## amorphous InGaO_x (In/Ga = 1/1), In atom (bonded to 6 O at 2.12 to 2.28 Å), defect-free, melt-quenched sample 6
LAK on r2SCAN geometries results
remark: such values missed their lab check, which had only other elements; a learned potential made the glass
indium-115 quadrupolar coupling C_Q: -153 MHz

## amorphous In-Ga-Zn-O (In:Ga:Zn = 5:1:3), In atom (bonded to 6 O; 3.92 Å from the defect) at an O vacancy (charge +2; the missing O was bonded to 2 In and 2 Zn; nearest metals In at 2.3 Å, In at 2.5 Å, Zn at 2.5 Å, Zn at 2.7 Å and Zn at 2.8 Å)
r2SCAN meta-GGA results
remark: such values missed their lab check, which had only other elements; a learned potential made the glass; includes a lasting rearrangement of the glass
indium-115 quadrupolar coupling C_Q: -251 MHz
quadrupole asymmetry parameter η: 0.43

## amorphous In-Ga-Zn-O (In:Ga:Zn = 4:1:1), In atom (bonded to 6 O; 3.87 Å from the defect) at interstitial H (charge -1; as H on metal; nearest metals In at 1.9 Å, In at 2.0 Å, In at 2.7 Å, In at 2.9 Å and In at 3.5 Å)
r2SCAN meta-GGA results
remark: such values missed their lab check, which had only other elements; a learned potential made the glass; usually not the lowest form at this charge
indium-115 quadrupolar coupling C_Q: -210 MHz
quadrupole asymmetry parameter η: 0.51

## low-density non-crystalline InGaZnO4 (mass density 4.75 g/cm³), In atom (bonded to 5 O; 3.67 Å from the defect) at an O vacancy with one H 4.1 Å away (charge +1; as H on metal; the missing O was bonded to 2 Ga and 1 Zn; the metals nearest to the vacant site are Zn at 2.0 Å, Ga at 2.5 Å, Ga at 3.3 Å, In at 3.6 Å and In at 3.7 Å)
r2SCAN meta-GGA results
remark: such values missed their lab check, which had only other elements; a learned potential made the glass; includes a lasting rearrangement of the glass
indium-115 quadrupolar coupling C_Q: 308 MHz
quadrupole asymmetry parameter η: 0.39

## amorphous InGaO_x (In/Ga = 3/1), In atom (bonded to 6 O; 3.62 Å from the defect) at interstitial H (charge +1; as a hydroxyl; nearest metals In at 2.5 Å, In at 2.7 Å, In at 2.9 Å, In at 3.0 Å and In at 3.1 Å)
LAK on r2SCAN geometries results
remark: such values missed their lab check, which had only other elements; a learned potential made the glass
indium-115 quadrupolar coupling C_Q: 156 MHz

## amorphous In-Ga-Zn oxide (In:Ga:Zn = 2:3:1), In atom (bonded to 5 O; 3.94 Å from the defect) at interstitial H (charge +1; as a hydroxyl; nearest metals Ga at 2.6 Å, Ga at 2.6 Å, In at 2.7 Å, Zn at 2.8 Å and Ga at 2.8 Å)
LAK on r2SCAN geometries results
remark: such values missed their lab check, which had only other elements; a learned potential made the glass; includes a lasting rearrangement of the glass
indium-115 quadrupolar coupling C_Q: -310 MHz

## amorphous InGaO_x (In/Ga = 2/1), In atom (bonded to 6 O; 3.67 Å from the defect) at interstitial H (charge -1; as H on metal; nearest metals Ga at 1.5 Å, In at 2.5 Å, Ga at 2.6 Å, Ga at 3.1 Å and In at 3.4 Å)
HSE06 on r2SCAN geometries results
remark: such values missed their lab check, which had only other elements; a learned potential made the glass; usually not the lowest form at this charge; includes a lasting rearrangement of the glass
indium-115 quadrupolar coupling C_Q: 134 MHz

## amorphous In-Ga oxide (In:Ga = 1:5), In atom (bonded to 6 O at 2.04 to 2.46 Å), defect-free, quenched sample 4
r2SCAN with semicore states results
remark: such values missed their lab check, which had only other elements; a learned potential made the glass
indium-115 quadrupolar coupling C_Q: -290 MHz

## amorphous In-Ga-Zn oxide (In:Ga:Zn = 10:1:1), In atom (bonded to 6 O at 2.09 to 2.35 Å), defect-free, quenched sample 6
r2SCAN with semicore states results
remark: such values missed their lab check, which had only other elements; a learned potential made the glass
indium-115 quadrupolar coupling C_Q: -180 MHz

## amorphous In-Ga-Zn-O (In:Ga:Zn = 1:3:2), In atom (bonded to 5 O; to 6 O without the defect; 3.57 Å from the defect) at an O vacancy (charge +2; the missing O was bonded to 3 Ga; nearest metals Ga at 1.9 Å, Ga at 2.1 Å, Ga at 2.4 Å, Ga at 3.3 Å and Ga at 3.3 Å)
r2SCAN meta-GGA results
remark: such values missed their lab check, which had only other elements; a learned potential made the glass; includes a lasting rearrangement of the glass
indium-115 quadrupolar coupling C_Q: -284 MHz
quadrupole asymmetry parameter η: 0.65

## amorphous InGaO_x (In/Ga = 1/2), In atom (bonded to 6 O; 3.94 Å from the defect) at an O vacancy with one H 3.6 Å away (charge -1; as H on metal; the missing O was bonded to 1 In and 2 Ga; the metals nearest to the vacant site are In at 1.5 Å, Ga at 1.7 Å, In at 2.5 Å, Ga at 3.0 Å and Ga at 3.3 Å)
r2SCAN meta-GGA results
remark: such values missed their lab check, which had only other elements; a learned potential made the glass; metals trap two of the electrons, and in HSE06 such forms are almost never as stable as charge +1
indium-115 quadrupolar coupling C_Q: 213 MHz
quadrupole asymmetry parameter η: 0.80

## amorphous InZnO_x (In/Zn = 1/3), In atom (bonded to 6 O; to 5 O without the defect; 3.48 Å from the defect) at an O vacancy (charge +2; the missing O was bonded to 3 In and 1 Zn; nearest metals In at 2.0 Å, Zn at 2.3 Å, In at 2.4 Å, In at 2.7 Å and In at 3.5 Å)
r2SCAN meta-GGA results
remark: such values missed their lab check, which had only other elements; a learned potential made the glass; includes a lasting rearrangement of the glass
indium-115 quadrupolar coupling C_Q: -234 MHz
quadrupole asymmetry parameter η: 0.53

## amorphous In-Ga-Zn oxide (In:Ga:Zn = 1:1:4), In atom (bonded to 6 O at 2.09 to 2.24 Å), defect-free, quenched sample 5
LAK on r2SCAN geometries results
remark: such values missed their lab check, which had only other elements; a learned potential made the glass
indium-115 quadrupolar coupling C_Q: -164 MHz

## amorphous In-Ga-Zn oxide (In:Ga:Zn = 3:2:1), In atom (bonded to 6 O; 3.31 Å from the defect) at an O vacancy (charge 0; the missing O was bonded to 1 In, 1 Ga and 1 Zn; nearest metals In at 1.8 Å, Ga at 2.5 Å, Zn at 2.6 Å, Zn at 2.7 Å and In at 3.3 Å)
LAK on r2SCAN geometries results
remark: such values missed their lab check, which had only other elements; a learned potential made the glass; it may ionize in a larger cell; the sign means little, as η is near 1
indium-115 quadrupolar coupling C_Q: 177 MHz

## amorphous In-Zn oxide (In:Zn = 5:1), In atom (bonded to 5 O at 2.12 to 2.22 Å), defect-free, quenched sample 4
r2SCAN with semicore states results
remark: such values missed their lab check, which had only other elements; a learned potential made the glass
indium-115 quadrupolar coupling C_Q: 225 MHz

## amorphous In-Ga-Zn oxide (In:Ga:Zn = 1:4:1), In atom (bonded to 5 O; 3.44 Å from the defect) at an O vacancy (charge +2; the missing O was bonded to 2 Ga and 1 Zn; nearest metals Ga at 2.0 Å, Ga at 2.3 Å, Ga at 2.6 Å, Zn at 2.7 Å and In at 3.4 Å)
r2SCAN meta-GGA results
remark: such values missed their lab check, which had only other elements; a learned potential made the glass; includes a lasting rearrangement of the glass
indium-115 quadrupolar coupling C_Q: 209 MHz
quadrupole asymmetry parameter η: 0.77

## amorphous In-Ga-Zn-O (In:Ga:Zn = 5:1:6), In atom (bonded to 5 O at 2.08 to 2.19 Å) (the lower in coupling of 2 such), defect-free, melt-quenched sample 6
r2SCAN with semicore states results
remark: such values missed their lab check, which had only other elements; a learned potential made the glass
indium-115 quadrupolar coupling C_Q: 53 MHz

## amorphous InZnO_x (In/Zn = 2/1), In atom (bonded to 6 O at 2.10 to 2.64 Å), defect-free, melt-quenched sample 4
r2SCAN with semicore states results
remark: such values missed their lab check, which had only other elements; a learned potential made the glass
indium-115 quadrupolar coupling C_Q: 150 MHz

## amorphous InZnO_x (In/Zn = 1/2), In atom (bonded to 5 O; 3.91 Å from the defect) at interstitial H (charge -1; as H on metal; nearest metals Zn at 1.6 Å, In at 1.8 Å, Zn at 2.3 Å, Zn at 3.3 Å and In at 3.4 Å)
LAK on r2SCAN geometries results
remark: such values missed their lab check, which had only other elements; a learned potential made the glass; usually not the lowest form at this charge
indium-115 quadrupolar coupling C_Q: 210 MHz

## amorphous In-Ga-Zn-O (In:Ga:Zn = 2:1:3), In atom (bonded to 5 O; to 6 O without the defect; 2.56 Å from the defect) at an O vacancy (charge +2; the missing O was bonded to 2 In and 2 Zn; nearest metals In at 2.3 Å, In at 2.6 Å, Zn at 2.7 Å, Zn at 3.0 Å and Zn at 3.1 Å)
LAK on r2SCAN geometries results
remark: such values missed their lab check, which had only other elements; a learned potential made the glass
indium-115 quadrupolar coupling C_Q: -238 MHz

## amorphous In-Zn oxide (In:Zn = 1:5), In atom (bonded to 4 O; to 5 O without the defect; 2.52 Å from the defect) at an O vacancy holding two H (charge +2; as one H on metal and a hydroxyl; the missing O was bonded to 2 In and 2 Zn; nearest metals Zn at 1.9 Å, Zn at 1.9 Å, In at 2.6 Å, In at 2.9 Å and Zn at 3.3 Å)
r2SCAN meta-GGA results
remark: such values missed their lab check, which had only other elements; a learned potential made the glass; the sign means little, as η is near 1
indium-115 quadrupolar coupling C_Q: 260 MHz
quadrupole asymmetry parameter η: 1

## amorphous In2O3, In atom (with a share of the trapped electrons; neighbours O at 2.12, 2.15 and 2.22 Å; nearest metal In at 2.82 Å; 1.8 Å from the defect) at an O vacancy with one H 2.6 Å away (charge -1; as H on metal; the missing O was bonded to 4 In; the metals nearest to the vacant site are In at 1.8 Å, In at 2.1 Å, In at 2.3 Å, In at 3.0 Å and In at 3.9 Å)
LAK on r2SCAN geometries results
remark: such values missed their lab check, which had only other elements; a learned potential made the glass; it may ionize in a larger cell; metals trap two of the electrons, and in HSE06 such forms are almost never as stable as charge +1
indium-115 quadrupolar coupling C_Q: -286 MHz
quadrupole asymmetry parameter η: 0.26

## amorphous In-Ga-Zn-O (In:Ga:Zn = 3:1:1), In atom (bonded to 6 O; 3.68 Å from the defect) at an O vacancy (charge +2; the missing O was bonded to 2 In and 1 Ga; nearest metals Ga at 2.1 Å, In at 2.2 Å, In at 2.3 Å, In at 3.2 Å and Zn at 3.3 Å)
LAK on r2SCAN geometries results
remark: such values missed their lab check, which had only other elements; a learned potential made the glass; includes a lasting rearrangement of the glass
indium-115 quadrupolar coupling C_Q: -257 MHz